Computed values

With DFT-HSE06, we obtain for V_O near the a-Al2O3/a-SiO2 interface (distance to interface 1 = 1.2 Å, in a-Al2O3, Al coordination number 3) (remark: one site in one model; a metastable level; this method missed its lab check) an Et − Ev (+1/0), a-Al2O3 of 3.41 eV, a CTL (+1/0) depth below the a-Al2O3 CBM of 2.03 eV, an Et − Ev (+1/0), a-SiO2 of 3.93 eV and a CTL (+1/0) depth below the a-SiO2 CBM of 3.55 eV.